DFT results

intermetallic MnFe3 (Pm-3n, #223) by SevenNet-l3i5 (machine-learned potential) (remark: doubtful: the cell and its end members may not have kept one structure) -> mixing energy relative to Mn and Fe in the Pm-3n structure -7.738 meV atom⁻¹